Simulation summary

rev-vdW-DF2 gives the band of the O-H stretch of OH bonded to Si and Y (one mode per cell) at the reacting site before the step Y-O-H* + HfCl4 → Y-O-HfCl3* + HCl (earlier: YCp3 binds at O-H and loses Cp as CpH, then H2O replaces the grafted group's Cp with OH, releasing CpH (twice)) on α-cristobalite SiO2(101) with 4.9 single silanols per nm² (1.6 nm² cell) (remark: one OH had gained or lost an atom beforehand, which the equation doesn't show) a ⟨d⟩ of the stretching bonds of 0.971 Å. r²SCAN ΔSCF on HSE06 geometries gives an O atom (bonded to 3 Si at 1.75 to 1.87 Å; 1.7 Å from the defect's centre; 4.4 Å into the amorphous SiO2 from the interface) at an O vacancy (charge +2; 5.7 Å into the amorphous SiO2 from the interface) in a stack of o-Hf₀.₅Zr₀.₅O₂(100) on a-SiO₂ (remark: atoms' shifts narrowly missed their lab check; one small model of the interface; the alloy is an ordered stand-in; includes a wider rearrangement of the stack; includes this model's interface dipole) an oxygen 1s binding-energy shift relative to the mean line inside defect-free orthorhombic Hf₀.₅Zr₀.₅O₂ of 4.41 eV.